DFT results

With HSE06 on r2SCAN geometries, we obtain for an O atom (bonded to 1 In and 2 Ga; 3.37 Å from the defect) at an O vacancy holding two H (charge 0; as two H on metals; the missing O was bonded to 1 In and 2 Ga; nearest metals Ga at 1.9 Å, In at 2.4 Å, In at 3.1 Å, Ga at 3.3 Å and Ga at 3.4 Å) in amorphous In-Ga-O with In:Ga = 1:2 (remark: such values missed their lab check; a learned potential made the glass; includes a lasting rearrangement of the glass) a ¹⁷O quadrupolar coupling constant C_Q of -4.39 MHz.